We ran harmonic transition-state theory on rev-vdW-DF2 on the reaction NH3* + F* → NH2* + HF* on Ru(0001) (remark: this method missed its lab check on barriers; a lower minimum lies just before the saddle) and found that its log10 of the forward rate constant in s⁻¹ at 200 °C, per site at unit coverages is 4.4, its log10 of the forward rate constant in s⁻¹ at 300 °C, per site at unit coverages is 5.7 and its log10 of the forward rate constant in s⁻¹ at 400 °C, per site at unit coverages is 6.7.
When *BHBr$_2$ → *BHBr + *Br over Mo(110) is calculated with harmonic transition-state theory on rev-vdW-DF2 (remark: this method missed its lab check on barriers; the saddle is mainly another motion than the bond's breaking), the log10(k$_f$/s⁻¹) at 200 °C is 12.1, the log10(k$_f$/s⁻¹) at 300 °C is 12.2, the log10(k$_f$/s⁻¹) at 400 °C is 12.2, the log10(k$_{rev}$/s⁻¹) at 300 °C, per site at unit coverages is 1.8 and the log10 of the reaction probability per gas-surface collision at 300 °C is 0.0.